Computed values

DFT-r2SCAN gives an O atom (bonded to 2 In and 1 Ga; 3.98 Å from the defect) at interstitial H (charge +1; as a hydroxyl; nearest metals Zn at 2.4 Å, Ga at 2.5 Å, Ga at 2.6 Å, In at 2.8 Å and In at 3.0 Å) in underdense amorphous InGaZnO4 of density 4.75 g/cm³ (remark: not checked against measurements; a learned potential made the glass; includes a lasting rearrangement of the glass; without the cell's charged background, about 0.2 eV higher per unit of positive charge; with the core hole its sign may differ) an initial-state O 1s binding-energy shift (relative to its element's mean in the defect-free film) of -0.31 eV and an initial-state O 1s binding-energy shift (relative to the same atom without the defect) of 0.03 eV.